First-principles data

Compound, Symmetry, Method, Result
Ca2ZnPuO6, P21/c, r²SCAN+U, calcium electric field gradient (Vzz) -2.30 ×10²¹ V/m²; asymmetry parameter η of the Ca EFG tensor 0.55; Ca NQCC (absolute value) 2.27 MHz; highest ν_NQR(Ca) 0.471 MHz; zinc electric field gradient (Vzz) 3.93 ×10²¹ V/m²; asymmetry parameter η of the Zn EFG tensor 0.14
V4Co5, #139, r2SCAN, vanadium electric field gradient (Vzz) -0.72 ×10²¹ V/m²; asymmetry parameter η of the V EFG tensor 0.29; V NQCC (absolute value) 0.901 MHz; highest ν_NQR(V) 0.191 MHz